DFT results

crystal  space group  case  functional  lattice parameter a [Å]  ⟨d⟩ from the doped site to its 8 NNs [Å]  ΔV/V (per-atom volumes) [%]
Mg2LaAg  F-43m  Y substituting for La, 1 in 8  r2SCAN  7.296  3.080  -1.080